First-principles data

Compound  Space group  System  Functional  Remark  Result
Ir2Ru  P-3m1, No. 164  -  r2SCAN  -  enthalpy of formation -0.02 eV atom⁻¹
Y2SrSe4  Pnma, No. 62  -  the study of doping limits (r²SCAN, against HSE06's band edges)  -  n-type dopability limit below the conduction-band minimum (CBM) -0.47 eV; lowest Fermi level attainable by p-type doping, referenced to the VBM -0.10 eV
In3CdAsTe4  P1, No. 1  start: r²SCAN  G₀W₀@r²SCAN  -  G0W0-corrected r2SCAN minimum direct band gap 1.53 eV; smallest vertical gap minus band gap by single-shot GW on r2SCAN orbitals 0.00 eV
W4Cu2LuLaO16  P1, No. 1  -  HSE06  -  enthalpy of formation -2.28 eV atom⁻¹
La6Zn2O10(O2)  Cm  (221) surface, another cut  r2SCAN  may be polar  E_surf 0.86 J/m²
stannite Cu2HgSnSe4  I-42m  (102) surface  RPBE  on (102), O next to Sn, H to Se  dissociative adsorption barrier of gas-phase H2O (RPBE) 0.28 eV; DFT-RPBE H2O dissociation barrier relative to the adsorbed molecule 0.67 eV; transition-state energy ETS for dissociative adsorption of H2O with the RPBE functional 0.282 eV; RPBE dissociative adsorption energy of H2O (adjacent fragments) 0.14 eV
half-Heusler BiCuMg  F-43m, No. 216  -  r2SCAN  -  enthalpy of formation -0.15 eV atom⁻¹
CoNi  Pmma  (001) surface  r2SCAN  -  vacuum work function 4.82 eV
Sc5SbTe5  C2/m, No. 12  point defect N(i)  r²SCAN+rVV10  -  ΔV_rel(N_i) 16.1 Å³; net spin moment change of the simulation cell after inserting one nitrogen atom 0.00 μB
LiB6(111) surface  Pm-3m, No. 221  -  r2SCAN  -  E_surf 1.62 J/m²
VTa9O25  I-4, No. 82  -  HSE06  -  computed Eg^dir 4.18 eV; computed SOC-corrected band gap 4.06 eV
In3CuAs2Se2(001) surface  P-4m2, No. 115  -  r2SCAN  on (001), next to Cu and Se  r2SCAN activation energy for H2 dissociation from the gas phase 1.777 eV; DFT-r2SCAN energy of side-by-side H2 dissociation products 1.75 eV; transition-state (TS) energy for H2 splitting at the r2SCAN level 1.78 eV
GeSb2Se4  R-3m, No. 166  -  r²SCAN+D4  -  enthalpy of formation -0.24 eV atom⁻¹
AgBi5Nb4O18  Cm  -  r2SCAN  -  self-trapped hole level depth 1.49 eV; self-trapping energy of the hole polaron 0.69 eV
wurtzite ZnS  P63mc  -  the study of doping limits (r²SCAN, against HSE06's band edges)  -  n-type dopability limit below the conduction-band minimum (CBM) 0.20 eV; lowest Fermi level attainable by p-type doping, referenced to the VBM -0.45 eV
BaSr3Ti4O12  I4mm  F on O's site  r²SCAN, against HSE06's band edges  -  donor energy level below the bottom of the conduction band 0.03 eV; depth of the defect's deepest level from the nearer band edge 0.03 eV